Simulation summary

HSE06 predicts that a complex of a sulfur dopant on a nitrogen site and a lithium dopant on an aluminum site in AlN (charge 0, spin 1/2, about Cs symmetry, nucleus: Al with 4 N at 1.87 to 1.90 Å, 1.9 Å from the atom with the most spin, mean of 2 alike) has a quadrupole coupling constant C$_Q$(²⁷Al) of 5.51 MHz, a nuclear quadrupole coupling asymmetry η of 0.46, an atomic spin population (Voronoi partitioning) of -0.002 electrons, a s-projected spin magnetization within the atom's PAW sphere of -0.003 electrons, a l = 1 component of the spin population in the atom's PAW sphere of -0.005 electrons and a d-orbital spin population in the atom's PAW sphere of 0.004 electrons.
PBEsol on HSE06 geometries gives Mg on Al's site next to Si on Al's site in alpha-Al2O3 (space group R-3c) (charge -1, spin 1/2, about C1 symmetry, nucleus: Al with 6 O at 1.83 to 2.01 Å, 3.37 Å from the atom with the most spin) (remark: this charge is never the stable one) a quadrupole coupling constant C$_Q$(²⁷Al) of 2.37 MHz and an atomic spin population (Voronoi partitioning) of 0.007 electrons.
HSE06 gives a complex of a magnesium dopant on a gallium site and an aluminum dopant on a gallium site in β-Ga$_2$O$_3$ (space group C2/m, monoclinic) (charge 0, spin 1/2, on the Ga site with 6 O at a mean 2.00 Å and the Ga site with 6 O at a mean 2.00 Å, about C1 symmetry, nucleus: Al with 6 O at 1.88 to 2.00 Å, part of the defect, 2.0 Å from the atom with the most spin) a quadrupole coupling constant C$_Q$(²⁷Al) of 4.71 MHz, a nuclear quadrupole coupling asymmetry η of 0.17, an atomic spin population (Voronoi partitioning) of -0.007 electrons, a s-projected spin magnetization within the atom's PAW sphere of -0.002 electrons, a l = 1 component of the spin population in the atom's PAW sphere of -0.004 electrons and a d-orbital spin population in the atom's PAW sphere of -0.002 electrons.
r²SCAN on HSE06 geometries predicts that a complex of a hafnium dopant on a zirconium site and an aluminum dopant on a zirconium site in monoclinic ZrO$_2$ (space group P2$_1$/c, monoclinic) (charge 0, spin 1/2, about C1 symmetry, nucleus: Al with 6 O at 1.85 to 2.11 Å, part of the defect, 2.11 Å from the atom with the most spin) (remark: a lower, rearranged state exists) has a quadrupole coupling constant C$_Q$(²⁷Al) of 5.92 MHz and an atomic spin population (Voronoi partitioning) of -0.008 electrons.
r²SCAN on HSE06 geometries predicts that a complex of sodium at an interstitial site and an aluminum dopant on a silicon site in alpha-quartz SiO$_2$ (charge -1, spin 1/2, about C1 symmetry, nucleus: Al with 4 O at 1.71 to 1.78 Å, part of the defect, 3.24 Å from the atom with the most spin) (remark: this charge is never the stable one) has a quadrupole coupling constant C$_Q$(²⁷Al) of 6.46 MHz and an atomic spin population (Voronoi partitioning) of 0.001 electrons.
r²SCAN on HSE06 geometries predicts that a complex of a titanium dopant on a hafnium site and an aluminum dopant on a zirconium site in ordered Hf$_{0.5}$Zr$_{0.5}$O$_2$ (space group Pc, monoclinic) (polar orthorhombic phase, Hf and Zr in alternate (001) planes, charge -2, spin 1/2, about C1 symmetry, nucleus: Al with 6 O at 1.91 to 2.12 Å, part of the defect, 4.11 Å from the atom with the most spin) has a quadrupole coupling constant C$_Q$(²⁷Al) of -4.08 MHz and an atomic spin population (Voronoi partitioning) of 0.000 electrons.
DD-PBE0 on HSE06 geometries predicts that Al on Mg's site next to interstitial H in MgO (space group Fm-3m) (charge +1, spin 1/2, about Cs symmetry, nucleus: Al with 6 O at 1.89 to 1.99 Å, part of the defect, 3.5 Å from the atom with the most spin) (remark: this charge is never the stable one) has a quadrupole coupling constant C$_Q$(²⁷Al) of -4.13 MHz and an atomic spin population (Voronoi partitioning) of 0.003 electrons.
PBEsol on HSE06 geometries gives a complex of a calcium dopant on a gallium site and an aluminum dopant on a gallium site in GaN (charge +1, spin 1, about C1 symmetry, nucleus: Al with 4 N at 1.85 to 1.91 Å, part of the defect, 4.0 Å from the atom with the most spin) a quadrupole coupling constant C$_Q$(²⁷Al) of 3.18 MHz and an atomic spin population (Voronoi partitioning) of 0.001 electrons.
PBEsol on HSE06 geometries predicts that a complex of beryllium on a lattice site and aluminum on a lattice site in diamond (C) (charge 0, spin 1/2, about Cs symmetry, nucleus: Al with 6 C at 1.87 to 2.22 Å and 1 Be at 1.94 Å, part of the defect, 1.97 Å from the atom with the most spin) (remark: the sign means little, as η is near 1) has a quadrupole coupling constant C$_Q$(²⁷Al) of 8.25 MHz.